formula, space group, case, method, remark, log₁₀ c_v for 50% Br trapping at 100 °C (c_v in vacancies per host atom), log₁₀ c_v for 50% Br trapping at 400 °C (c_v in vacancies per host atom), log₁₀ c_v for 50% Br trapping at 800 °C (c_v in vacancies per host atom)
Ni2Si, #62, "bromine trapped by the nickel vacancy, energetically most favorable Ni site", PBEsol on rescaled r2SCAN geometries, "not checked against measurements; the whole cell distorts with the interstitial, so it may depend much on the cell's size; the small cell strains the interstitial, raising its energy; includes the vacancy's move to another kind of site", -41.8, -23.1, -14.4
WN, #221, bromine trapped by the tungsten vacancy, RPBE on rescaled r2SCAN geometries, "not checked against measurements; the lowest interstitial has a host atom off its site, which may take a high barrier to reach; in the undisturbed crystal it would dissolve less, bind to vacancies much more strongly and perhaps move faster; the small cell strains the interstitial, raising its energy", -57.7, -32.0, -20.1